Simulation summary

Task: estimate the r2SCAN result for TaRh2Al3 (space group P4mm) (on the lattice of TaAg2Al3).
Answer: mean distance to the closest neighbouring atom 2.590 Å and average Rh-site bond length (12 nearest neighbors) 2.689 Å

Q: What does r2SCAN give for SrPd2SiAs (space group I4mm) (on the lattice of SrPd2SiP)?
A: The mean distance to the closest neighbouring atom is 2.557 Å and the average As-site bond length (5 nearest neighbors) is 2.529 Å.

Q: What does r2SCAN give for Mg3Ca (space group P63/mmc) (with the lattice vectors of Mg3Y)?
A: The mean distance to the closest neighbouring atom is 3.196 Å and the average Ca-site bond length (12 nearest neighbors) is 3.316 Å.

Q: What does r2SCAN give for alpha-Sn (space group Fd-3m) (+1.6% uniaxial strain along [001], other dimensions held)?
A: The mean distance to the closest neighbouring atom is 2.859 Å, the shortest center-to-vertex distance in the Sn coordination polyhedron is 2.859 Å and the longest Sn bond length in the first coordination shell is 2.859 Å.